Calculated properties

We ran DFT-HSE06 on vacancy-ordered double perovskite potassium hexachlorotitanate and found that its calculated electronic band gap is 3.44 eV.
When TaNbO$_{5}$ in No. 26 is calculated with DFT (LDA), the calculated smallest direct gap is 2.645 eV.